First-principles data

SrSn₃ [No. 166], r2SCAN structure; r²SCAN + SOC + Boltzmann transport with a constant mean free path (remark: the same calculation in r2SCAN missed its lab check); weak-field ordinary Hall coefficient at 295 K with the magnetic field along the a axis: 6.90 ×10⁻¹⁰ m³/C; weak-field ordinary Hall constant at 295 K for a c-axis field (positive if hole-like): 4.24 ×10⁻¹⁰ m³/C; ordinary Hall coefficient R_0 in the weak-field limit at 295 K, averaged over directions (negative for electron-like carriers): 6.01 ×10⁻¹⁰ m³/C
a free-standing (-111) film of 6 cation layers cut from monoclinic (P21/c) ZrO2, bare, doped with 2 N for O and 1 O vacancy per 44 Å² cell, dopants in the outermost cation layer; r²SCAN on r²SCAN+rVV10 geometries (remark: the same calculation in r2SCAN+rVV10 missed its lab check); segregation energy E_seg relative to the slab center (negative = favorable): -0.512 eV per N
a 4-atom Ti cluster on Mo(110), unreacted with the surface; RPBE (remark: the same calculation in r2SCAN+rVV10 missed its lab check); energy of the heaped or upright form less the flat-lying form: 2.70 eV
Si(001)-(2×1):H surface, apart from the reacting sites, reaction CH3* + H* → CH4(g) (recombinative desorption) at neighbouring atoms of two dimers in one row (Ge-CH3 and Ge-H), 2.36 nm² cell; r²SCAN+rVV10 (remark: this method missed its lab check on barriers; a state with two lone dangling bonds may have a lower, spin-polarized form); activation barrier from the start of the path: 2.52 eV; energy barrier of the reverse surface reaction, from adsorbed products: 1.31 eV
amorphous SiO₂ with 4.1 OH/nm², band of the antisymmetric Hf-Cl stretch of Cl bonded to Hf (mixed with the torsion of OH bonded to Si; one mode per cell) at the reacting site after the step O-H* + HfCl4 → O-HfCl3* + HCl, 1.5 nm² cell; GGA-PBEsol (remark: such values missed their lab check in r2SCAN+rVV10; one small patch, and a learned potential made the glass; the product may have lower forms; less sure, as it couples to atoms that were held); wave number (harmonic): 325 cm⁻¹
Ir(211) with adsorbed SiH₂F₂; optB88-vdW//rev-vdW-DF2 (remark: the same calculation in rev-vdW-DF2 missed its lab check on binding energies; some starts fell apart, so it may be short-lived); harmonic ΔG_ads at 200 °C, 10 Pa: 0.70 eV; harmonic ΔG_ads at 300 °C, 10 Pa: 0.92 eV; harmonic ΔG_ads at 400 °C, 10 Pa: 1.12 eV
the gas-phase dissociative electron attachment e⁻ + ScEtCl2 → ScEtCl + Cl⁻; r²SCAN-D4//ωB97X-D3(BJ) (remark: not checked against measurements); thermodynamic threshold energy at 0 K: 1.85 eV
free-standing (110) slab of tetragonal (P42/nmc) Hf₀.₅Zr₀.₅O₂ with 6 cation layers, indexed on a 3.6 × 3.6 × 5.2 Å cell, Hf and Zr in alternate planes, with 1 NH3 taken up on each face per 26 Å² cell; r²SCAN+rVV10 (remark: not checked against measurements; it may have no barrier to the lower form; only metastable); mean d(M–OH) for surface OH bonded to 2 cations: 2.12 angstrom; mean Bader charge of surface μ_2-OH: -0.67 e